- BiSbBr6, sheet: GGA-PBEsol ionisation energy 6.73 eV